Calculated properties

Calculations on the reaction H2O + GeH(OH)(GeH3)2 → H2 + Ge(OH)2(GeH3)2 in aqueous solution (1 mol dm⁻³ in pure water, undissociated forms, no explicit solvent) with ωB97M-V/C-PCM//B3LYP-D4 (remark: checked against only a few measurements) yield a Gibbs energy of reaction at 25 °C of -20.7 kJ/mol.
With r2SCAN+rVV10, we obtain for SiF4 adsorbed on Si-CH3-terminated a-SiO2 (4.1 Si-CH3 nm⁻²) (molecular adsorption, coverage 0.69 nm⁻²) (remark: one small patch, and a learned potential made the glass) a shortest nonbonded distance from adsorbate Si to surface O of 3.18 Å and a largest change in Si-F bond length on adsorption of 0.004 Å.
With ωB97X-D3(BJ), we obtain for gaseous TiCl3(OSiMe3)⁺ (doublet, cation of: trichloro(trimethylsiloxo)titanium) a shortest Ti-Cl distance (center to ligand) of 2.139 Å, a longest Ti-Cl distance (center to ligand) of 2.165 Å, a Ti-O distance of 1.819 Å, a smallest Cl-Ti-Cl angle of 110 degrees, a largest Cl-Ti-Cl angle of 113 degrees and a smallest Cl-Ti-O angle of 104 degrees.
Calculations on a free pair of neutral hafnium and tantalum atoms (best candidate found for the electronic ground state) with scalar-relativistic r2SCAN yield a highest occupied orbital energy (0.4 Å apart) of -2.57 eV, a highest occupied orbital energy (0.45 Å apart) of -3.58 eV, a highest occupied orbital energy (0.5 Å apart) of -1.91 eV, a highest occupied orbital energy (0.6 Å apart) of -5.27 eV, a highest occupied orbital energy (0.7 Å apart) of -5.63 eV and a highest occupied orbital energy (0.8 Å apart) of -5.74 eV.
With HSE06 + Boltzmann transport with a constant relaxation time, we obtain for La6Pd13Zn4 (Im-3m) (r2SCAN structure) (remark: the same calculation in r2SCAN missed its lab check on Hall coefficients for a constant mean free path) an ordinary weak-field Hall coefficient at 295 K (negative if electron-like) of 4.02 ×10⁻¹⁰ m³/C.
With r2SCAN+rVV10, we obtain for single Zr atom on freestanding monolayer h-BN with a tetravacancy (one N and its three nearest neighbours missing) (relaxed adsorption geometry) a Bader charge of Zr of 2.45 e, a Hirshfeld moment of Zr of 0.02 μB, a net spin moment of 2 μB, a shortest Zr-N distance of 2.09 Å and a shortest Zr-B distance of 2.55 Å.
Calculations on the perovskite polymorph of LaErO3 (orthorhombic Pnma, fully relaxed, pseudocubic setting with a ≤ b ≤ c) with LDA (remark: this method missed its lab check) yield a lattice constant a of 4.149 Å, a lattice constant b of 4.149 Å, a lattice constant c of 4.152 Å and a volume per formula unit of 71.42 Å³.
Calculations on a shorted capacitor of wurtzite Zn0.67Mg0.33O (0001) between Ti-ended TiN(111) electrodes (8 cation planes thick, ordered alloy with zigzag chains of the rarer cation, rock-salt TiN strained to fit the film, single domain) with PBEsol on r2SCAN+rVV10 geometries (remark: the same calculation in HSE06 missed its lab check; the electrode is strained by up to 6.1%; an interface reacted; carriers spilled into the film in r2SCAN+rVV10, so barriers and fields reflect a pinned band edge, not the interface) yield an electron barrier (interface that the polarization points away from) of -1.20 eV, an electron barrier (interface that the polarization points toward) of 0.04 eV, a hole barrier (interface that the polarization points away from) of 2.79 eV and a hole barrier (interface that the polarization points toward) of 1.55 eV.